First-principles data

- PbBa₂TeO₆ (C2/m, monoclinic): r²SCAN+rVV10 net magnetic moment μ 0.00 Bohr magnetons per atom